- SrNi4Ga2 (space group I4/mcm), (101) surface, 13.1 Å film: MS0 work function Φ 3.33 eV
- TiNb2Ga2 (space group P4/mbm), point defect Zr_Ti, 1 of 6 replaced: PBEsol average DOS within approximately ±0.4 eV of the Fermi level 0.728 states/eV per atom